DFT results

Task: estimate the TPSS result for a sheet of SnSb2Te4 (R-3m, No. 166) (thickness of 2 layers).
Answer: theoretical Eg^dir 0.379 eV